Calculated properties

| Formula | Space group | Functional | ε2 at 0.5 eV excluding the intraband (Drude) term | ε2 at 0.75 eV excluding the intraband (Drude) term | ε2 at 1 eV excluding the intraband (Drude) term | ε2 at 1.25 eV excluding the intraband (Drude) term | ε2 at 1.5 eV excluding the intraband (Drude) term | ε2 at 2 eV excluding the intraband (Drude) term |
|---|---|---|---|---|---|---|---|---|
| SrScIn | P4/nmm, #129 | r2SCAN meta-GGA | 19 | 23 | 31 | 19 | 18 | 15 |